crystal  space group  method  result
Mg5CuIn4  P4/mmm  DFT (r2SCAN)  per-atom electron population of the occupied Cu(3d) states 9.9; normalized first moment of the occupied Cu 3d projected density of states about E<sub>F</sub> -3.27 eV; per-atom electron population of the occupied In(5s) states 1.4; normalized first moment of the occupied In 5s projected density of states about E<sub>F</sub> -5.46 eV; per-atom electron population of the occupied In(5p) states 2.8; normalized first moment of the occupied In 5p projected density of states about E<sub>F</sub> -3.05 eV
RbLi2Be2F7  P21/c  DFT (r2SCAN)  per-atom electron population of the occupied Rb(4p) states 6.0; mean energy of the filled rubidium 4p states measured from the valence band edge -6.33 eV; per-atom electron population of the occupied F(2p) states 5.7; mean energy of the filled fluorine 2p states measured from the valence band edge -1.38 eV
rhombohedral U<sub>3</sub>PaCs<sub>2</sub>O<sub>12</sub>  R-3m, rhombohedral  DFT (r2SCAN)  per-atom electron population of the occupied Cs(5p) states 6.0; normalized first moment of the occupied Cs 5p projected density of states about E<sub>F</sub> -8.77 eV; per-atom electron population of the occupied Pa(6d) states 1.5; normalized first moment of the occupied Pa 6d projected density of states about E<sub>F</sub> -4.85 eV; per-atom electron population of the occupied Pa(5f) states 1.5; normalized first moment of the occupied Pa 5f projected density of states about E<sub>F</sub> -3.61 eV
tetragonal plutonium disilicide (PuSi<sub>2</sub>)  I4<sub>1</sub>/amd, tetragonal  DFT (r2SCAN)  per-atom electron population of the occupied Pu(6d) states 2.6; normalized first moment of the occupied Pu 6d projected density of states about E<sub>F</sub> -3.59 eV; per-atom electron population of the occupied Pu(5f) states 5.5; normalized first moment of the occupied Pu 5f projected density of states about E<sub>F</sub> -0.85 eV; per-atom electron population of the occupied Si(3p) states 2.6; normalized first moment of the occupied Si 3p projected density of states about E<sub>F</sub> -4.06 eV
orthorhombic InZr<sub>2</sub>Sc  Cmcm, orthorhombic  DFT (r2SCAN)  per-atom electron population of the occupied Sc(3d) states 1.8; normalized first moment of the occupied Sc 3d projected density of states about E<sub>F</sub> -1.24 eV; per-atom electron population of the occupied Zr(4d) states 3.1; normalized first moment of the occupied Zr 4d projected density of states about E<sub>F</sub> -1.29 eV; per-atom electron population of the occupied In(5s) states 1.2; normalized first moment of the occupied In 5s projected density of states about E<sub>F</sub> -6.08 eV
ScIrGa  P-62m  DFT (r2SCAN)  per-atom electron population of the occupied Ga(4p) states 2.3; normalized first moment of the occupied Ga 4p projected density of states about E<sub>F</sub> -3.39 eV
orthorhombic Ba<sub>2</sub>GdC<sub>2</sub>O<sub>6</sub>F<sub>3</sub>  Pbcn, orthorhombic  DFT (r2SCAN)  per-atom electron population of the occupied C(2p) states 1.4; mean energy of the filled carbon 2p states measured from the valence band edge -5.64 eV; per-atom electron population of the occupied O(2p) states 4.8; mean energy of the filled oxygen 2p states measured from the valence band edge -2.85 eV; per-atom electron population of the occupied F(2p) states 5.7; mean energy of the filled fluorine 2p states measured from the valence band edge -2.92 eV
hexagonal GaTaTiN  P-6m2, hexagonal  DFT (r2SCAN)  per-atom electron population of the occupied Ti(3d) states 2.7; normalized first moment of the occupied Ti 3d projected density of states about E<sub>F</sub> -2.81 eV; per-atom electron population of the occupied Ta(5d) states 3.7; normalized first moment of the occupied Ta 5d projected density of states about E<sub>F</sub> -3.62 eV; per-atom electron population of the occupied Ga(4s) states 1.1; normalized first moment of the occupied Ga 4s projected density of states about E<sub>F</sub> -6.85 eV
MgMnF4  C2/c  r2SCAN+U  per-atom electron population of the occupied Mn(3d) states 5.1; mean energy of the filled manganese 3d states measured from the valence band edge -1.58 eV; per-atom electron population of the occupied F(2p) states 5.8; mean energy of the filled fluorine 2p states measured from the valence band edge -4.15 eV
rhombohedral SnMnNi<sub>2</sub>O<sub>6</sub>  R3, rhombohedral  r2SCAN+U  per-atom electron population of the occupied Ni(3d) states 8.2; mean energy of the filled nickel 3d states measured from the valence band edge -2.54 eV; per-atom electron population of the occupied Mn(3d) states 4.8; mean energy of the filled manganese 3d states measured from the valence band edge -4.27 eV; per-atom electron population of the occupied Sn(5s) states 0.6; mean energy of the filled tin 5s states measured from the valence band edge -7.12 eV
tetragonal Au<sub>2</sub>AgPd  P4/mmm, tetragonal  DFT (r2SCAN)  per-atom electron population of the occupied Pd(4d) states 9.4; normalized first moment of the occupied Pd 4d projected density of states about E<sub>F</sub> -2.10 eV; per-atom electron population of the occupied Ag(4d) states 9.9; normalized first moment of the occupied Ag 4d projected density of states about E<sub>F</sub> -4.56 eV; per-atom electron population of the occupied Au(5d) states 9.8; normalized first moment of the occupied Au 5d projected density of states about E<sub>F</sub> -4.18 eV
cubic AlRhVTi  F-43m, cubic  DFT (r2SCAN)  per-atom electron population of the occupied Al(3p) states 2.6; mean energy of the filled aluminum 3p states measured from the valence band edge -3.14 eV
tetragonal ordered CsBr<sub>0.2</sub>Cl<sub>0.8</sub>  I4/m, tetragonal  r2SCAN+rVV10  per-atom electron population of the occupied Cs(5p) states 6.0; mean energy of the filled cesium 5p states measured from the valence band edge -6.16 eV; per-atom electron population of the occupied Br(4p) states 5.8; mean energy of the filled bromine 4p states measured from the valence band edge -0.28 eV; per-atom electron population of the occupied Cl(3p) states 5.8; mean energy of the filled chlorine 3p states measured from the valence band edge -0.59 eV
BaPdSi3  I4mm  DFT (r2SCAN)  per-atom electron population of the occupied Ba(5p) states 5.9; normalized first moment of the occupied Ba 5p projected density of states about E<sub>F</sub> -13.17 eV; per-atom electron population of the occupied Pd(4d) states 9.3; normalized first moment of the occupied Pd 4d projected density of states about E<sub>F</sub> -3.88 eV; per-atom electron population of the occupied Si(3p) states 2.9; normalized first moment of the occupied Si 3p projected density of states about E<sub>F</sub> -3.41 eV
Nb2V4Ga3N3  C2/c  DFT (r2SCAN)  per-atom electron population of the occupied Ga(4p) states 2.3; normalized first moment of the occupied Ga 4p projected density of states about E<sub>F</sub> -3.96 eV; per-atom electron population of the occupied N(2p) states 4.1; normalized first moment of the occupied N 2p projected density of states about E<sub>F</sub> -6.35 eV
triclinic GaInCdTeSe<sub>3</sub>  P1, triclinic  r2SCAN+rVV10  per-atom electron population of the occupied Se(4p) states 4.6; mean energy of the filled selenium 4p states measured from the valence band edge -2.20 eV